crystal & system & functional & remark & result \\
\hline
amorphous gallium zinc oxide with an atomic Ga:Zn ratio of 5:1 & Ga atom (with a share of the trapped electrons; neighbours O at 1.83, 1.87 and 1.89 Å; nearest metal Ga at 2.32 Å; 4.73 Å from the defect) at an O vacancy holding one H (charge -1; as H on metal; the missing O was bonded to 3 Ga; nearest metals Ga at 1.8 Å, Ga at 1.8 Å, Ga at 2.5 Å, Ga at 3.4 Å and Ga at 3.7 Å) & LAK ΔSCF on r2SCAN geometries & not checked against measurements; a learned potential made the glass; metals trap two of the electrons; without the cell's charged background, about 0.2 eV higher per unit of positive charge & Ga 2p core-level shift (CLS) from the mean Ga binding energy in the pristine film -1.19 eV \\
amorphous In-Ga oxide (In:Ga = 2:1) & Ga atom (with a share of the trapped electrons; neighbours O at 1.90, 1.91, 2.07 and 2.12 Å; nearest metal Ga at 2.60 Å; 1.85 Å from the defect) at an O vacancy holding one H (charge -1; as H on metal; the missing O was bonded to 1 In and 2 Ga; nearest metals Ga at 1.8 Å, Ga at 2.0 Å, In at 2.4 Å, Ga at 2.8 Å and In at 3.1 Å) & HSE06 ΔSCF on r2SCAN geometries & not checked against measurements; a learned potential made the glass; it may ionize in a larger cell; metals trap two of the electrons, and in HSE06 such forms are almost never as stable as charge +1; without the cell's charged background, about 0.2 eV higher per unit of positive charge & Ga 2p core-level shift (CLS) from the mean Ga binding energy in the pristine film -0.69 eV \\
amorphous indium gallium oxide with an atomic In:Ga ratio of 1:5 & Ga atom (with a share of the trapped electrons; neighbours O at 1.90, 1.91 and 1.92 Å; H at 2.17 Å; nearest metal Ga at 2.38 Å; 1.44 Å from the defect) at an O vacancy holding one H (charge -1; as H on metal; the missing O was bonded to 1 In and 2 Ga; nearest metals Ga at 1.4 Å, Ga at 1.6 Å, In at 2.4 Å, Ga at 2.8 Å and Ga at 3.4 Å) & LAK ΔSCF on r2SCAN geometries & not checked against measurements; a learned potential made the glass; metals trap two of the electrons, and in HSE06 such forms are almost never as stable as charge +1; without the cell's charged background, about 0.2 eV higher per unit of positive charge & Ga 2p core-level shift (CLS) from the mean Ga binding energy in the pristine film -0.59 eV \\
amorphous InGaZnO_x (In/Ga/Zn molar ratio 3/2/1) & Ga atom (neighbours O at 1.82, 1.84, 1.88 and 1.88 Å; nearest metal In at 3.26 Å; 2.66 Å from the defect) at interstitial H (charge +1; as a hydroxyl; nearest metals Ga at 2.3 Å, Zn at 2.5 Å, Ga at 2.7 Å, In at 2.7 Å and Ga at 3.0 Å) & r2SCAN ΔSCF & not checked against measurements; a learned potential made the glass; without the cell's charged background, about 0.2 eV higher per unit of positive charge & Ga 2p core-level shift (CLS) from the mean Ga binding energy in the pristine film 0.11 eV \\
amorphous Ga-Zn oxide (Ga:Zn = 2:1) & Ga atom (neighbours O at 1.84, 1.85 and 1.88 Å; H at 1.54 Å; nearest metal Zn at 3.11 Å; 1.54 Å from the defect) at interstitial H (charge -1; as H on metal; nearest metals Ga at 1.5 Å, Ga at 2.6 Å, Ga at 2.8 Å, Ga at 3.1 Å and Zn at 3.1 Å) & r2SCAN ΔSCF & not checked against measurements; a learned potential made the glass; usually not the lowest form at this charge; includes a lasting rearrangement of the glass; without the cell's charged background, about 0.2 eV higher per unit of positive charge & Ga 2p core-level shift (CLS) from the mean Ga binding energy in the pristine film -0.34 eV \\
amorphous InGaZnO4 of low density (4.75 g/cm³) & Ga atom (with a share of the trapped electrons; neighbours O at 1.82, 1.86 and 1.91 Å; nearest metal In at 2.63 Å; 1.71 Å from the defect) at an O vacancy (charge 0; the missing O was bonded to 2 In and 1 Ga; nearest metals In at 1.5 Å, Ga at 1.7 Å, Zn at 2.5 Å, In at 2.7 Å and Ga at 3.0 Å) & HSE06 ΔSCF on r2SCAN geometries & not checked against measurements; a learned potential made the glass; includes a lasting rearrangement of the glass & Ga 2p core-level shift (CLS) from the mean Ga binding energy in the pristine film -0.34 eV \\
amorphous gallium zinc oxide with an atomic Ga:Zn ratio of 1:1 & Ga atom (neighbours O at 1.83, 1.84, 1.88 and 1.95 Å; nearest metal Zn at 3.08 Å; 2.71 Å from the defect) at an O vacancy (charge +2; the missing O was bonded to 2 Ga and 1 Zn; nearest metals Ga at 1.9 Å, Zn at 2.0 Å, Ga at 2.7 Å, Ga at 3.3 Å and Zn at 3.4 Å) & HSE06 ΔSCF on r2SCAN geometries & not checked against measurements; a learned potential made the glass; without the cell's charged background, about 0.2 eV higher per unit of positive charge & Ga 2p core-level shift (CLS) from the mean Ga binding energy in the pristine film 0.79 eV \\
amorphous indium gallium oxide with an atomic In:Ga ratio of 1:2 & Ga atom (neighbours O at 1.84, 1.89 and 1.91 Å; H at 1.52 Å; nearest metal Ga at 2.68 Å; 1.52 Å from the defect) at an O vacancy holding one H (charge -1; as H on metal; the missing O was bonded to 2 In and 2 Ga; nearest metals In at 1.8 Å, Ga at 2.0 Å, In at 2.1 Å, Ga at 2.5 Å and Ga at 3.7 Å) & r2SCAN ΔSCF & not checked against measurements; a learned potential made the glass; metals trap two of the electrons, and in HSE06 such forms are almost never as stable as charge +1; without the cell's charged background, about 0.2 eV higher per unit of positive charge & Ga 2p core-level shift (CLS) from the mean Ga binding energy in the pristine film -0.11 eV \\
amorphous indium gallium oxide with an atomic In:Ga ratio of 1:1 & Ga atom (neighbours O at 1.82, 1.83 and 1.86 Å; H at 1.60 Å; nearest metal Ga at 3.13 Å; 1.6 Å from the defect) at an O vacancy with one H 2.1 Å away (charge -1; as H on metal; the missing O was bonded to 3 Ga; the metals nearest to the vacant site are Ga at 1.7 Å, In at 1.7 Å, Ga at 2.7 Å, Ga at 3.3 Å and Ga at 3.4 Å) & HSE06 ΔSCF on r2SCAN geometries & not checked against measurements; a learned potential made the glass; metals trap two of the electrons, and in HSE06 such forms are almost never as stable as charge +1; includes a lasting rearrangement of the glass; without the cell's charged background, about 0.2 eV higher per unit of positive charge & Ga 2p core-level shift (CLS) from the mean Ga binding energy in the pristine film -0.32 eV \\
SiO2 on GaN(1-100) & Ga atom (bonded to 3 N at 1.93 to 1.96 Å; 1.9 Å from the defect's centre; 4.4 Å into the GaN from the interface) (the higher in binding energy of 2 such) at an N vacancy (charge +1; 3.4 Å into the GaN from the interface) in a stack & HSE06 ΔSCF & atoms' shifts narrowly missed their lab check; one small model of the interface & Ga 2p BE shift (reference: mean line position inside defect-free GaN) 0.58 eV \\
amorphous InGaZnO_x (In/Ga/Zn molar ratio 1/4/1) & metal atom (of those within 4 Å) whose 1s level changes most at an O vacancy (charge +2) & r2SCAN ΔSCF & not checked against measurements; a learned potential made the glass; without the cell's charged background, about 0.2 eV higher per unit of positive charge; most sites include a lasting rearrangement of the glass & Ga 2p BE shift vs. the defect-free film's Ga mean (average of 21 Ga sites) 0.39 eV; Ga 2p BE shift vs. the defect-free film's Ga mean (lowest of 21 Ga sites) -0.66 eV; Ga 2p core-level binding energy shift relative to the Ga average in the defect-free film (maximum over 21 sites where the atom is Ga) 1.36 eV; mean Ga 2p core-level binding-energy shift over the 16 sites bonded to 4 O (relative to the Ga mean in the defect-free film) 0.40 eV; mean Ga 2p core-level binding-energy shift over the 4 sites bonded to 5 O (relative to the Ga mean in the defect-free film) 0.12 eV; Zn 2p BE shift vs. the defect-free film's Zn mean (average of 8 Zn sites) 0.44 eV \\